DFT results

Crystal & Space group & System & Method & Theoretical bandgap [eV] \\
\hline
MoPd₂ (0001) surface & R-3m, #166 & d_slab = 20.2 Å & MS-B86bl & 0.0 \\
CsAgBiCl₆ (100) surface & C2, #5 & d_slab = 3.6 Å & hybrid DFT (HSE06) & 0.0 \\